Computed values

formula; space group; case; functional; remark; result
γ′-Co₃Ti; -; Au_{Co}, 1 of 24 replaced; PBEsol; doubtful; "D(E) averaged from about 0.4 eV below to about 0.4 eV above EF 1.147 states/eV per atom; spin polarization around the Fermi energy -48.15 %; net μ_spin per cell 18.84 μ_B; largest atomic spin magnetic moment 1.052 μ_B"
Co₂LaBP; #107; neutral Vac_{La}, 25-atom simulation cell; optB86b-vdW; -; D(E) averaged from about 0.4 eV below to about 0.4 eV above EF 0.613 states/eV per atom
In₆La₅Sr; #71; neutral Inᵢ, 24-atom simulation cell; r2SCAN+SOC; -; D(E) averaged from about 0.4 eV below to about 0.4 eV above EF 0.664 states/eV per atom
Y3PtNi8; Cm; neutral Y vacancy (next to 12 Ni, 1 Pt and 3 Y), 36-atom cell; r²SCAN; -; D(E) averaged from about 0.4 eV below to about 0.4 eV above EF 1.069 states/eV per atom
A15 CoV₃; -; -; vdW-DF3-opt2; -; D(E) averaged from about 0.4 eV below to about 0.4 eV above EF 1.055 states/eV per atom
Bi₈Cu₃La₄; #115; -; LDA; -; D(E) averaged from about 0.4 eV below to about 0.4 eV above EF 0.384 states/eV per atom
copper germanium telluride; #9; Bi_{Ge}, 1 of 6 replaced; MGGAC; -; D(E) averaged from about 0.4 eV below to about 0.4 eV above EF 0.255 states/eV per atom
Pd₆YSb₄; #187; -; LDA; -; D(E) averaged from about 0.4 eV below to about 0.4 eV above EF 0.461 states/eV per atom